{"formula": "monoclinic V3Te4", "sg": "C2/m, no. 12", "xc": "DFT-PBE", "E_form [eV/atom]": -0.32}
{"formula": "rhombohedral Ag3AsSe3", "sg": "R3c, no. 161", "xc": "hybrid DFT (HSE06)", "calculated smallest valence-to-conduction band separation at the same k-point [eV]": 1.80}
{"formula": "NaSr2IO6", "sg": "P21/c", "xc": "hybrid DFT (HSE06)", "net magnetic moment μ [Bohr magnetons per atom]": 0.00}
{"formula": "NaLiOs2O6", "sg": "R32", "xc": "DFT (r2SCAN)", "D_calc [g/cc]": 7.35, "energy above the convex hull of competing phases [meV atom⁻¹]": 59, "crystal binding energy relative to isolated atoms [eV/atom]": 5.02}